DFT results

Q: What does PBEsol give for WSnS5 (space group No. 107)?
A: The heat of formation is -0.05 eV per atom.